Computed values

Compound  System  Theory  r_Ga–H (bond formed during the reaction) [Å]  MBO(Ga–H) for the bond formed during the reaction
the product complex of the gas-phase ligand exchange SiH3N(CH3)2 + Ga(CH3)3 → SiH2(CH3)(N(CH3)2) + GaH(CH3)2  singlet  ωB97X-D3(BJ)  1.60  0.93